Calculated properties

rev-vdW-DF2 predicts that CHCHCHC* on Al/Cu-terminated θ-CuAl₂(101) has a shortest C–Al bond length between adsorbate and surface of 1.94 Å, a shortest C–Cu bond length between adsorbate and surface of 2.16 Å, a longest intra-adsorbate C-C bond length of 1.43 Å and a r_max(C–H), adsorbate-internal bonds of 1.10 Å.